Computed values

At the HSE06 hybrid DFT level, Mo_Si (site 1 of 3) in 6H-SiC (P63mc) (4.17% Mo doping) (remark: doubtful) shows a theoretical largest gap near E_F of 0.931 eV. In experiments on undoped SiC (6H, P63mc), the band gap is 3.02 eV (298 K).
At the r2SCAN meta-GGA level, O_i^× in Ta10Ga6C (P-31m) (34 atoms per supercell, pure elements as reference) shows an E_form of -3.2 eV.
At the r2SCAN meta-GGA level, Cu5Al4(110) (I4/mmm) (22.2 Å thin film) shows an average nearest-neighbor distance of 2.534 Å, a vertical distance between the film's topmost and bottommost nuclei of 20.32 Å and a shortest interatomic distance of 2.502 Å.
At the r2SCAN meta-GGA level, Ba2PtInO6 (Fm-3m) shows a density of states N(E) averaged over approximately E_F ± 0.4 eV of 0.574 states/eV per atom.
According to DFT (PBEsol), the (10-10) surface of Hf2GaN (P63/mmc) (13.8 Å film) has a surface energy of 2.6 J/m2.
At the HSE06 hybrid DFT level, Sb_Mg in MgAl2O4 (Cmcm) (1/10 substitution) shows a cell parameter a of 2.800 Å, a lattice constant b of 9.233 Å, a unit-cell parameter c of 9.449 Å, an average distance from the impurity site to the 6 nearest atoms of 2.340 Å and a relative variation of the volume per atom of 2.811 %.
At the N12 level, Ta2VSi2(100) (P4/mbm) (6.4 Å thin film) shows a density of states N(E) averaged over approximately E_F ± 0.2 eV of 0.994 states/eV per atom.
At the DFT (PBEsol) level, Rh4Co(11-20) (R-3m) (4.0 Å thin film) shows a density of states N(E) averaged over approximately E_F ± 0.2 eV of 1.761 states/eV per atom, a spin polarization P close to the Fermi level of 2.22 % and a largest atomic spin magnetic moment of 1.951 μB.
At the r2SCAN meta-GGA level, FeSi-type PdAl(110) (6.9 Å thin film) shows a workfunction of 4.6 eV.
According to r2SCAN+SOC, ordered Hf0.2Zr0.8C(110) (I4/mmm) (4.7 Å thin film) has a density of states N(E) averaged over approximately E_F ± 0.2 eV of 0.082 states/eV per atom.
At the DFT (PBEsol) level, CaSnTeO6(11-20) (P312) (5.3 Å thin film) shows an E_vac − E_CBM of 5.5 eV.
According to HSE06 hybrid DFT, ZrGe (Pnma) (remark: doubtful: it includes the strain energy of another functional's geometry) has a formation energy per atom of -0.9 eV atom⁻¹.
According to r2SCAN meta-GGA, Sb_Pb in Pb2Ti3O8 (P-1) (1/4 substitution) has a cell spin magnetic moment of 1 μB and a largest atomic spin magnetic moment of 0.317 μB.
At the MS-PBEl level, La5Ir2Zn5(100) (C2/m) (5.7 Å thin film) (remark: doubtful: it includes the strain energy of another functional's geometry) shows a surface energy of 0.9 J/m2.
According to HSE06 hybrid DFT, O_i^× in AlSeO4F (P-1) (simulation box of 28 atoms) has a largest atomic shift in the host crystal of 0.936 Å.
According to DFT (PBEsol), ordered Zr0.75Ti0.25N (I4/mmm) has a density of states N(E) averaged over approximately E_F ± 0.4 eV of 0.391 states/eV per atom.